When the Fe-Pt-Au compound Fe6PtAu [P4/mmm, tetragonal] is calculated with DFT (PBEsol), the single-crystal elastic constant C13 is 173.4 GPa, the single-crystal elastic constant C33 is 243.0 GPa, the single-crystal elastic constant C44 is 106.0 GPa and the maximum atom-resolved spin moment is 2.659 Bohr magnetons. When type-VIII clathrate elemental silicon (+3.6% [001] uniaxial strain, lateral dimensions fixed) is calculated with DFT-LDA, the strain energy is 13.10 meV/atom and the tension-positive uniaxial stress is 5.326 GPa.